With PBE, we obtain for the Zr(Ti) defect in rock salt TiN (25% Zr) a density of states within about 0.4 eV of the Fermi energy of 0.420 states/eV per atom.
Calculations on the (010) facet of anticotunnite Na₂S (10.8 Å film) with HSE06 yield a VBM depth below vacuum of 4.8 eV.